Calculations on tetragonal Tl2MnSnTe4 (space group I-42m, No. 121) with r²SCAN yield a formation energy of -0.40 eV/atom. With r²SCAN, we obtain for NiMnS2 (space group P-3m1) a formation energy of -0.79 eV/atom. Calculations on NaLiAl2Te4 (space group I-4) with HSE yield a formation energy of -0.83 eV/atom. Calculations on monoclinic CuSi2P3 (space group Cc, No. 9) (spin-restricted) with r²SCAN yield a formation energy of -0.28 eV/atom. With HSE, we obtain for tetragonal CsMnTe2 (space group I-4m2, No. 119) a formation energy of -0.73 eV/atom. Calculations on monoclinic Pt3Sc2S6 (space group C2/m, No. 12) with r2SCAN+D4 yield a formation energy of -1.09 eV/atom. With r²SCAN, we obtain for HgV4O8 (space group I4/m) a formation energy of -2.38 eV/atom. With r²SCAN, we obtain for TiFeH2 (space group Cmmm) a formation energy of -0.25 eV/atom. Calculations on rhombohedral Os3IrAlSi3 (space group R3, No. 146) (spin-restricted) with r2SCAN+rVV10 yield a formation energy of -0.45 eV/atom. Calculations on CsAu(OH)4 (space group Amm2) with r2SCAN+rVV10 yield a formation energy of -1.06 eV/atom. With r2SCAN+U, we obtain for Na5Fe3O8 (space group P-1) a formation energy of -1.66 eV/atom. Calculations on hexagonal LaCuSi (space group P63/mmc, No. 194) with GGA-PBEsol yield a formation energy of -0.62 eV/atom. With r²SCAN, we obtain for orthorhombic Y2Si2O7 (yttrium pyrosilicate) (space group Pnma, No. 62) a formation energy of -3.50 eV/atom. Calculations on orthorhombic KCoCl4 (space group F222, No. 22) with r2SCAN+U yield a formation energy of -1.17 eV/atom. With HSE, we obtain for monoclinic SrSc2F8 (space group C2/m, No. 12) a formation energy of -4.10 eV/atom. With GGA-PBE, we obtain for monoclinic BaCrO4 (barium chromate) (space group P21/m, No. 11) (spin-restricted) a formation energy of -2.42 eV/atom. When BaCrO4 (Pnma) is measured, the formation enthalpy is -1428 kJ/mol (298 K). With r2SCAN+rVV10, we obtain for trigonal Pb2SeF2 (space group P-3m1, No. 164) a formation energy of -1.76 eV/atom. With GGA-PBE, we obtain for orthorhombic Be(BH4)H (space group I212121, No. 24) a formation energy of -0.09 eV/atom. With r2SCAN+U, we obtain for monoclinic MnNb3O6 (space group C2/m, No. 12) a formation energy of -2.62 eV/atom. With r²SCAN, we obtain for orthorhombic Mg2FeGa3S8 (space group Imm2, No. 44) a formation energy of -0.92 eV/atom. With r²SCAN, we obtain for hexagonal Ce2RuAl3 (space group P63/mmc, No. 194) a formation energy of -0.57 eV/atom. With r2SCAN+U, we obtain for orthorhombic SrMnTc2O6 (space group Pmc21, No. 26) a formation energy of -2.14 eV/atom. With GGA-PBE, we obtain for LaCuO (space group I4/mmm) a formation energy of -1.35 eV/atom. Calculations on Mg2Pt2Zn (space group I4/mmm) with r²SCAN yield a formation energy of -0.64 eV/atom. With r2SCANh, we obtain for orthorhombic CoF3 (cobalt(III) fluoride) (space group C2221, No. 20) a formation energy of -2.30 eV/atom. As measured, CoF3 (R-3c) has a formation enthalpy of -187 kcal/mol, or -2.03 eV/atom (single crystal, 298 K). With r²SCAN, we obtain for monoclinic NaO2 (sodium superoxide) (space group P21/c, No. 14) a formation energy of -0.85 eV/atom. In experiments on NaO2 (cubic, Fm-3m), the formation enthalpy is -260 kJ/mol (298 K). Calculations on cubic K3Pb13 (space group Fm-3, No. 202) with r²SCAN yield a formation energy of -0.03 eV/atom. Calculations on trigonal BaTiO3 (BTO) (space group P-3m1, No. 164) with r²SCAN yield a formation energy of -3.37 eV/atom. When BaTiO3 (P4mm) is measured, the formation enthalpy is -1659.8 kJ/mol (298 K). Calculations on orthorhombic BiMg2VO6 (space group Cmcm, No. 63) with r2SCAN+rVV10 yield a formation energy of -2.52 eV/atom. Calculations on Ba2AuIrO6 (space group I4/m) with r²SCAN yield a formation energy of -1.63 eV/atom. Calculations on hexagonal Y2TcOs3 (space group P63/mmc, No. 194) with r²SCAN yield a formation energy of -0.30 eV/atom. Calculations on Rh4AsTe7 (space group R3) with optB86b-vdW yield a formation energy of -0.39 eV/atom.